{"formula": "Si", "case": "substitutional Pd dopant (Pd_{Si}), charge +1, spin 1/2, about C3v symmetry, nucleus: Si with 4 Si at 2.34 to 2.35 Å, 2.34 Å from the atom with the most spin, mean of 3 alike", "xc": "r²SCAN on HSE06 geometries", "net spin on the atom (in its Voronoi cell) [electrons]": 0.016}
{"formula": "SbCl2(NH3)⁺ formation from gas-phase SbCl3(NH3) (e⁻ + SbCl3(NH3) → SbCl2(NH3)⁺ + Cl + 2e⁻)", "xc": "B2GP-PLYP-D3(BJ)//ωB97X-D3(BJ)", "remark": "not checked against measurements", "thermochemical threshold energy at 0 K [eV]": 9.90}
{"formula": "CHBr⁺ formation from gas-phase CHFBr (e⁻ + CHFBr → CHBr⁺ + F + 2e⁻)", "xc": "CCSD(T)//ωB97X-D3(BJ)", "remark": "not checked against measurements", "thermochemical threshold energy at 0 K [eV]": 13.71}
{"formula": "amorphous indium gallium zinc oxide with an atomic ratio of In:Ga:Zn = 4:1:1", "case": "O atom (bonded to 2 In and 1 Ga; to 2 In, 1 Ga and 1 Zn without the defect; 2.49 Å from the defect) at an O vacancy (charge +2; the missing O was bonded to 3 In and 1 Ga; nearest metals Ga at 1.6 Å, In at 2.1 Å, In at 2.5 Å, In at 2.8 Å and In at 3.3 Å)", "xc": "HSE06 on r²SCAN geometries", "remark": "such values missed their lab check; a learned potential made the glass", "quadrupole coupling C_Q of ¹⁷O [MHz]": 6.02}
{"formula": "elementary step *CH3CH2CH → *CH3CH2C + *H on the Si/Ti-terminated (131) facet of TiSi2 (C54 structure, a < b < c)", "xc": "rev-vdW-DF2", "remark": "not checked against measurements", "reaction energy (each species adsorbed separately) [eV]": 0.26}
{"formula": "T-phase (P4mm) PbTiO3 (001) layer between two grounded Rh (001) contacts", "case": "17 cation planes thick, ending in TiO2, fcc Rh strained to fit the film, abrupt single-domain model, planes counted from the interface that the polarization points away from", "xc": "r²SCAN+rVV10", "remark": "not checked against measurements", "density of states at the Fermi level in cation plane 7 [per eV per cation]": 1.9e-05, "density of states at the Fermi level in cation plane 8 [per eV per cation]": 3.9e-05, "density of states at the Fermi level in cation plane 9 [per eV per cation]": 0.00087, "density of states at the Fermi level in cation plane 10 [per eV per cation]": 0.00033, "density of states at the Fermi level in cation plane 11 [per eV per cation]": 0.026, "density of states at the Fermi level in cation plane 12 [per eV per cation]": 0.0018}
{"formula": "clean (110) surface of molybdenum", "case": "reaction MoCp2H2 → MoH(C5H5)2* + H* (MoCp2H2 = bis(cyclopentadienyl)dihydridomolybdenum) at a full inhibitor layer of (dimethylamino)trimethylsilane (bound by SiMe3(NMe2) → SiC5H14N* + ½ H2; 2.0 per nm²), less one molecule per cell,, lateral cell area: 1.54 nm²", "xc": "rev-vdW-DF2//r²SCAN+rVV10", "remark": "not checked against measurements", "reaction energy (from the separated reactants to the adsorbed products) [eV]": -3.19}
{"formula": "gaseous SnCl3(OSiH3)⁺", "case": "doublet, cation of: trichloro(siloxo)tin", "xc": "ωB97X-D3(BJ)", "remark": "the ion is at best metastable", "shortest Sn-Cl distance (center to ligand) [Å]": 2.239, "longest Sn-Cl distance (center to ligand) [Å]": 2.252, "Sn-O distance [Å]": 2.076, "smallest Cl-Sn-Cl angle [degrees]": 116, "largest Cl-Sn-Cl angle [degrees]": 118, "smallest Cl-Sn-O angle [degrees]": 100}
{"formula": "vapor-phase elimination of atomic H from SiH3(OH) to give SiH2(OH)", "xc": "B2GP-PLYP-D3(BJ)//ωB97X-D3(BJ)", "remark": "not checked against measurements", "bond dissociation energy at 0 K [eV]": 3.85}
{"formula": "gaseous RuO(OH)", "case": "name: hydroxooxoruthenium", "xc": "binary-encounter-Bethe (BEB) theory on Hartree-Fock orbitals with an ωB97M-V threshold", "remark": "not checked against measurements; Hartree-Fock's electronic state may differ from DFT's; a ground state's spin is unsure", "electron-impact ionization rate coefficient (Maxwellian electrons, kT = 2 eV) [m³/s]": 1.8e-16, "electron-impact ionization rate coefficient (Maxwellian electrons, kT = 3 eV) [m³/s]": 1.4e-15, "electron-impact ionization rate coefficient (Maxwellian electrons, kT = 5 eV) [m³/s]": 9.5e-15, "electron-impact ionization rate coefficient (Maxwellian electrons, kT = 10 eV) [m³/s]": 5.1e-14}
{"formula": "amorphous oxide of Ga and Zn in the atomic ratio 1:2", "case": "Zn atom (bonded to 4 O; 2.87 Å from the defect) at an O vacancy holding one H (charge +1; as H on metal; the missing O was bonded to 2 Ga and 1 Zn; nearest metals Ga at 1.7 Å, Zn at 2.9 Å, Ga at 3.0 Å, Zn at 3.4 Å and Zn at 3.4 Å)", "xc": "DFT (r2SCAN)", "remark": "such values missed their lab check; a learned potential made the glass; the sign means little, as η is near 1", "quadrupole coupling C_Q of ⁶⁷Zn [MHz]": 9.7, "field-gradient asymmetry η": 0.90}
{"formula": "GaN", "case": "Mn–vacancy defect pair (Mn_{Ga}–Vac_{Ga}), total magnetic moment 5 μB for q = 0 and 4 μB for q = -1", "xc": "DD-r²SCAN", "remark": "the spin is unsure; such values missed their lab check", "relaxation energy (charge 0, from the geometry of charge -1) [eV]": 0.57, "Huang Rhys factor (charge 0, from the geometry of charge -1)": 13, "effective phonon energy (charge 0, along the 0/-1 configuration coordinate) [meV]": 36, "relaxation energy (charge -1, from the geometry of charge 0) [eV]": 0.64, "Huang Rhys factor (charge -1, from the geometry of charge 0)": 15, "effective phonon energy (charge -1, along the 0/-1 configuration coordinate) [meV]": 38}
{"formula": "Cu2Al3", "sg": "P-3m1", "case": "off-center Cl on Cu's site", "xc": "r²SCAN + defect scattering theory", "remark": "not checked against measurements", "residual resistivity in the dilute limit (averaged over directions) [μΩ cm per at.%]": 29.8, "residual resistivity in the dilute limit (along a) [μΩ cm per at.%]": 26.5, "residual resistivity in the dilute limit (along c) [μΩ cm per at.%]": 36.2}
{"formula": "thermal ALD of Ru on Ru(10-11) using RuO4 and H2", "case": "doses: 10 Pa for 2 s then 100 Pa for 10 s, with 5 s purges", "xc": "a mean-field microkinetic model on rev-vdW-DF2 (worse than guessing on published processes)", "remark": "this model missed its lab check; no growth of Ru; that may be false, as this functional puts deposition too far uphill", "net Ru growth per cycle (100 °C) [atoms/nm²]": 0.00}
{"formula": "gas-phase reaction Sr(acac)2 → Sr(acac) + acac", "case": "acac: acetylacetonato", "xc": "a collision-limit estimate on r²SCAN-D4//PBE0-D3(BJ)", "remark": "not checked against measurements", "log10 of an upper bound on the high-pressure rate constant in s⁻¹ (200 °C)": -32.6, "log10 of an upper bound on the high-pressure rate constant in s⁻¹ (300 °C)": -23.3, "log10 of an upper bound on the high-pressure rate constant in s⁻¹ (400 °C)": -16.8}
{"formula": "gas-phase reaction ReCp(CO)2(PH3) → ReCp(CO)(PH3) + CO", "xc": "CCSD(T)//PBE0-D3(BJ)", "remark": "not checked against measurements; a ground state's spin is unsure", "bond dissociation enthalpy at 298 K [kJ/mol]": 285.6}
{"formula": "the reaction Al(C2H5)3* + Ti(CH3)Cl3* → Al(C2H5)3Cl* + Ti(CH3)Cl2* on Al-terminated γ-TiAl(110)", "xc": "r²SCAN+rVV10//rev-vdW-DF2", "remark": "this method puts whole depositions too far uphill; the energy of spin polarization is rev-vdW-DF2's; the slab's lower magnetic state isn't used", "reaction energy (each species adsorbed separately) [eV]": 0.70}
{"formula": "an isolated pair of neutral Cl and I atoms", "case": "lowest electronic state found, spin-unrestricted", "xc": "scalar-relativistic PBE0", "remark": "unlike r2SCAN's", "net number of unpaired spins (0.9 Å apart)": 0.00}
{"formula": "one H atom captured in an O vacancy in a-InGaZnO_x (In:Ga:Zn = 1:3:6)", "xc": "hybrid DFT (HSE06)", "remark": "a learned potential made the glass; not checked against measurements; leaves out levels buried in the valence band; some of its traps are shallow in r2SCAN, and may ionise in a larger cell", "standard deviation over sites of the filled Kohn-Sham defect level (charge -1) [eV]": 0.45}
{"formula": "M-phase (P21/c) HfO2 (-111) film with 6 layers of metal ions and vacuum on both sides", "case": "clean surfaces, 2 Dy substituting for Hf and 1 O vacancy per 44 Å² cell, dopants in the subsurface (second) cation layer", "xc": "PBEsol on r²SCAN+rVV10 geometries", "remark": "not checked against measurements", "solution energy (taking up bixbyite Dy2O3 and giving off monoclinic HfO2) [eV per Dy]": 0.431, "change on doping in the vacuum-level step (face near the dopants minus far face) [eV]": -0.08}
{"formula": "an isolated pair of neutral O and Ba atoms", "case": "lowest electronic state found", "xc": "scalar-relativistic r²SCAN", "energy of the next electron configuration found above the lowest (0.4 Å apart) [eV]": 0.09, "energy of the next electron configuration found above the lowest (0.45 Å apart) [eV]": 0.12, "energy of the next electron configuration found above the lowest (0.5 Å apart) [eV]": 0.28, "energy of the next electron configuration found above the lowest (0.6 Å apart) [eV]": 0.29, "energy of the next electron configuration found above the lowest (0.7 Å apart) [eV]": 0.54, "energy of the next electron configuration found above the lowest (0.8 Å apart) [eV]": 0.71}
{"formula": "SiN:H (amorphous, H content 20 at.%, model Si44N62H26)", "case": "reaction Si-H + HF → Si-F + H2 of one molecule with one Si-H bond, for one representative 1.47 Å bond, attacked Si with Si–H 1.47 Å and Si–N 1.72, 1.75 and 1.85 Å, leaving H bonded to 1 Si", "xc": "r²SCAN+rVV10", "remark": "barely checked against measurements; the glass is a bond-switching model; other bonds change too; probably about 0.2 eV too low, to judge by coupled cluster on molecules", "activation barrier (from the molecule's lowest state beside the bond) [eV]": 1.37}
{"formula": "(0001) face of 4H-SiC with one hydrogen atom bonded to every surface silicon atom", "case": "etch step (*C)3SiH + H2O(g) → (*C)2SiH(OH) + *CH (H2O breaking the Si-C back bond), periodic slab with a lateral area of 0.98 nm²", "xc": "transition-state theory on r²SCAN+rVV10", "remark": "this method missed its lab check on barriers; on the hexagonally stacked one of this polytype's two terraces", "log10 of the rate of crossing the barrier in s⁻¹ (from the gas at 1 Torr, per free site, 25 °C)": -35.1, "log10 of the rate of crossing the barrier in s⁻¹ (from the gas at 1 Torr, per free site, 250 °C)": -19.2, "log10 of the rate of crossing the barrier in s⁻¹ (from the gas at 1 Torr, per free site, 600 °C)": -10.6, "log10 of the rate constant of crossing the barrier in s⁻¹ (from the adsorbed state, 25 °C)": -29.2}
{"formula": "MgO", "sg": "Fm-3m", "case": "V on Mg's site, neutral, 3 unpaired electrons", "xc": "r²SCAN + T-matrix and Boltzmann transport", "remark": "this method missed its lab check; leaves out scattering by the defect's spin or reorientation", "lattice thermal conductivity at 300 K (1e17 defects/cm³) [W/(m K)]": 53.8, "lattice thermal conductivity at 300 K (1e18 defects/cm³) [W/(m K)]": 53.7, "lattice thermal conductivity at 300 K (1e19 defects/cm³) [W/(m K)]": 53.1, "lattice thermal conductivity at 300 K (1e20 defects/cm³) [W/(m K)]": 48.6, "lattice thermal conductivity at 300 K (1e21 defects/cm³) [W/(m K)]": 32.3}
{"formula": "HfO2:Zr in the polar orthorhombic phase at 75% cation substitution, the dopants filling adjacent (010) cation planes in turn", "case": "0 GPa, relaxed Zr24Hf8O64 supercell, single domain, 1-axis on the long axis, 3-axis on the polarization vector as defined from cubic fluorite", "xc": "DFT (LDA)", "remark": "not checked against measurements", "piezoelectric constant e33 [C/m²]": -1.71, "piezoelectric constant e31 [C/m²]": -1.23, "piezoelectric constant e32 [C/m²]": -1.62, "piezoelectric constant e15 [C/m²]": -0.18, "piezoelectric constant e24 [C/m²]": 0.76}
{"formula": "amorphous oxide of In and Ga in the atomic ratio 3:1", "case": "O atom (neighbours In at 2.14 Å (which has 5 O), In at 2.18 Å (6 O), In at 2.29 Å (4 O), In at 2.34 Å (6 O); 2.76 Å from the defect) at an O vacancy (charge 0; the missing O was bonded to 3 In; nearest metals In at 1.7 Å, In at 2.0 Å, In at 2.1 Å, In at 3.7 Å and In at 3.7 Å)", "xc": "r²SCAN ΔSCF", "remark": "not checked against measurements; a learned potential made the glass; the structure isn't a minimum in HSE06; it may ionize in a larger cell", "core-level O 1s binding-energy shift (relative to its element's mean in the defect-free film) [eV]": -0.06}
{"formula": "isolated neutral Mg–In atom pair", "case": "lowest-energy state found, zero impact parameter, as a function of c.m. collision energy", "xc": "scalar-relativistic CCSD(T)", "remark": "not checked against measurements", "distance of closest approach (at 1000 eV) [Å]": 0.520, "distance of closest approach (at 3000 eV) [Å]": 0.3499}
{"formula": "MoP", "sg": "P-6m2, hexagonal", "case": "freestanding (0001) thin film (t = 3.98 nm), 25 atomic planes, both outermost planes Mo, [1-100] transport at 300 K", "xc": "PBEsol on rescaled r²SCAN geometries", "remark": "not checked against measurements", "ballistic conductance per width (Fermi level shifted by -0.2 eV) [G₀/nm]": 30.8, "ballistic conductance per width (Fermi level shifted by -0.1 eV) [G₀/nm]": 31.7, "ballistic conductance per width (Fermi level shifted by +0.1 eV) [G₀/nm]": 29.7, "ballistic conductance per width (Fermi level shifted by +0.2 eV) [G₀/nm]": 28.7}
{"formula": "amorphous InGaZnO4 generated with a cooling rate of 270 K/ps", "case": "O atom (bonded to 3 In and 1 Zn; 3.01 Å from the defect) at an O vacancy holding two H (charge +2; as one H on metal and a hydroxyl; the missing O was bonded to 2 In, 1 Ga and 1 Zn; nearest metals Ga at 1.7 Å, Zn at 2.2 Å, In at 2.3 Å, In at 2.3 Å and In at 3.7 Å)", "xc": "DFT (r2SCAN)", "remark": "not checked against measurements; a learned potential made the glass; without the cell's charged background, about 0.2 eV higher per unit of positive charge; with the core hole its sign may differ", "initial-state O 1s binding-energy shift (relative to its element's mean in the defect-free film) [eV]": -0.04, "initial-state O 1s binding-energy shift (relative to the same atom without the defect) [eV]": 0.34}
{"formula": "dissociation of adsorbed SiH3SiH2SiH2 into adsorbed SiH3SiH2 and SiH2 on the Si-terminated Mo3Si(110) surface", "xc": "optB88-vdW//rev-vdW-DF2", "remark": "the same calculation in rev-vdW-DF2 missed its lab check; an adsorbate has partly split; further bonds break past the saddle", "activation barrier from the adsorbed reactant [eV]": 0.47}
{"formula": "P4mm KNbO3(001) ferroelectric capacitor with IrO2-terminated SrIrO3(001) top and bottom electrodes in short circuit", "case": "17 cation planes thick, ending in KO, cubic perovskite SrIrO3 strained to fit the film, abrupt single-domain model, planes counted from the interface that the polarization points away from", "xc": "r²SCAN+rVV10", "remark": "not checked against measurements", "mean cation Bader charge in cation plane 1 [e]": 0.84, "mean cation Bader charge in cation plane 2 [e]": 2.85, "mean cation Bader charge in cation plane 3 [e]": 0.83, "mean cation Bader charge in cation plane 4 [e]": 2.87, "mean cation Bader charge in cation plane 5 [e]": 0.83, "mean cation Bader charge in cation plane 6 [e]": 2.87}
{"formula": "N on O's site in amorphous In-Zn oxide (In:Zn = 2:1)", "case": "at an O site originally bonded to In at 2.04 Å, In at 2.05 Å, In at 2.11 Å", "xc": "DD-PBE0", "remark": "a learned potential made the glass; not checked against measurements, and a related check on crystals missed; one site in one model", "reaction energy of filling the O vacancy (negative if favourable) (from ½N2, charge 0 when empty and -1 when filled, Fermi level at the conduction band minimum) [eV]": 1.27, "reaction energy of filling the O vacancy (negative if favourable) (from ½N2, charge +2 when empty and -1 when filled, Fermi level at the conduction band minimum) [eV]": 0.88}